HSE06 (on a learned potential's structures, which DFT didn't relax again where its forces were small, with any size correction from that potential's own relaxations, and in HSE06's lattice) gives Ca6HfO8 in Fm-3m (ion: Cu, by: interstitial, directions: 1) a migration barrier for interstitial Cu along the easiest path, by HSE06 of 3.49 eV.

HSE06 (on a learned potential's structures, which DFT didn't relax again where its forces were small, with any size correction from that potential's own relaxations, and in HSE06's lattice) gives Mg10Ni5Sc4O21 in C2/m (ion: Cu, by: interstitial, directions: 1) a migration barrier for interstitial Cu along the easiest path, by HSE06 of 3.65 eV.

a search for hops corrected in HSE06 (with a learned potential, which alone relaxed some or all structures) gives LiCa3ErO5 in P2_1 a migration barrier for interstitial Cu along the easiest path, by HSE06 of 0.91 eV.

a search for hops corrected in HSE06 (with a learned potential, which alone relaxed some or all structures) predicts that Bi2O3 in P21212 (ion: Cu, by: interstitial, directions: 1) has a migration barrier for interstitial Cu along the easiest path, by HSE06 of 1.79 eV.

a search for hops corrected in HSE06 (with a learned potential, which alone relaxed some or all structures) gives Ca4TiSn3O12 in R-3 (ion: Cu, by: interstitial, directions: 1) a migration barrier for interstitial Cu along the easiest path, by HSE06 of 2.18 eV.